Calculations on Li2Si3B2O10 (Fdd2) with r2SCAN yield a strongest IR peak position (770–1250 cm⁻¹) of 950 cm⁻¹, a strongest IR line intensity at 770–1250 cm⁻¹ normalized to the sum over the entire spectrum of 23 %, an IR intensity of the strongest mode between 770 and 1250 cm⁻¹ of 3193 km/mol per formula unit and an integrated infrared intensity per unit volume over the 770–1250 cm⁻¹ region of 62.13 km/mol per Å³.